Crystal & Space group & Case & Theory & First structural phase transition temperature (change in average-structure symmetry, MD with a DFT-corrected MLIP) [K] \\
\hline
Ge3Pt2 & Pnma, no. 62 & temperature: 1200 & PET-MAD corrected by r2SCAN, by heating in classical dynamics & 112 \\